DFT results

## oxygen-doped wurtzite Al0.75Sc0.25N (6.25% of the anion sites) with 2.08% compensating cation vacancies, (0001) film, in-plane biaxial strain +1%, a single quasi-random Al35Sc12N45O3 configuration, best (lowest) unconstrained path found for reversing P in 48 f.u.
HSE06 on r2SCAN+rVV10 geometries results
remark: not checked against measurements
switching barrier: 61.5 meV per formula unit

## lanthanum-doped ZrO2 in the polar Pca2_1 phase, La on 6.25% of cation sites with compensating V_O on 1.56% of O sites, uniform cation-plane-crossing switching path through Pbcm (oxygen crosses), (001) film, ε_biax = 0%, one quasirandom Zr30La2O63 cell
DFT (r2SCAN) results
remark: not checked against measurements
switching barrier: 137.7 meV per formula unit
energy of the reversed state relative to the start, with the dopants left in place: 5.4 meV per formula unit
spontaneous polarization (half the charge switched along c): 67.0 μC/cm²